Computed values

According to detailed balance with unit sticking on rev-vdW-DF2, HCN on the silicon-terminated IrSi(011) surface, Miller index referred to axes b < a < c (remark: this method missed its lab check on binding energies) has a log10(k_d/s⁻¹) for desorption at 200 °C of 3.8, a log10(k_d/s⁻¹) for desorption at 300 °C of 6.1 and a log10(k_d/s⁻¹) for desorption at 400 °C of 7.7.
At the HSE06 hybrid DFT level, an O vacancy with added H near the interface of amorphous Al2O3 on amorphous SiO2 (1.2 Å into the amorphous Al2O3 from interface 1) (remark: one site in one model; a nearby site is lower; a lower state of another sort isn't counted; includes a wider rearrangement of the stack; a lower structure may be missing; not checked against measurements) shows a binding energy E_b referenced to an isolated H atom, positive for a bound state, for the Fermi level at the middle of the amorphous Al2O3 band gap of 2.58 eV.
At the transition-state theory on rev-vdW-DF2//r2SCAN+rVV10 level, (cyclopentadienyl)tris(dimethylamido)hafnium adsorbed on a full inhibitor layer of butylphosphonic acid (bound by BuPO3H2 + OH* → PC4H10O3* + H2O; 3.3 per nm²) on amorphous HfO2 film surface with an areal OH density of 6.7/nm² (1.19 nm² cell) (remark: not checked against measurements; one patch of a glass that a learned potential made; with estimated vibrations) shows an Arrhenius E_des for intact molecular desorption at 250 °C of 0.67 eV, a log10 of the first-order rate constant for molecular desorption in s⁻¹ at 150 °C of 11.1 and a log10 of the first-order rate constant for molecular desorption in s⁻¹ at 250 °C of 12.6.
According to scalar-relativistic r2SCAN, a pair of neutral As and Ru atoms in vacuum (lowest electronic state found, spin-unrestricted) has a mean-square total spin ⟨S²⟩ at a distance of 1.3 Å of 0.75, a mean-square total spin ⟨S²⟩ at a distance of 1.4 Å of 0.75, a mean-square total spin ⟨S²⟩ at a distance of 1.5 Å of 0.75, a mean-square total spin ⟨S²⟩ at a distance of 1.6 Å of 0.76, a mean-square total spin ⟨S²⟩ at a distance of 1.8 Å of 0.78 and a mean-square total spin ⟨S²⟩ at a distance of 2 Å of 3.81.